First-principles data

Crystal & Symmetry & Case & Theory & Result \\
\hline
Au$_{2}$AgCo$_{2}$Zn$_{2}$ & C2/m & - & r2SCAN & density 12.22 g/cm³; mean distance to the nearest neighbour 2.562 Å; lattice constant a 9.395 Å; lattice constant b 2.979 Å; lattice constant c 7.304 Å; β of the conventional cell 93.65 ° \\
ordered Cd$_{0.75}$Zn$_{0.25}$S$_{0.75}$Se$_{0.25}$ & Amm2 & - & PBEsol & formation energy -0.61 eV/atom \\
CrCoPt$_{2}$ & P4/mmm & (001) in-plane biaxial strain of +4.5% & r2SCAN & magnetic moment 1.43 μB/atom \\
KHgCl$_{3}$ & Pm$\bar{3}$m & - & LAK & calculated band gap 0.25 eV \\